Simulation summary

compound  symmetry  functional  remark  net moment [μB per atom]
orthorhombic Fe1 Ir1 Pt1 V1  Pmmm, #47  PBEsol  doubtful  0.40